Simulation summary

Y₄S₃O₄ (Amm2), point defect As_O (site 2 of 3), 1 in every 12 substituted / CAM-B3LYP (remark: doubtful) / calculated max. energy gap near EF 3.551 eV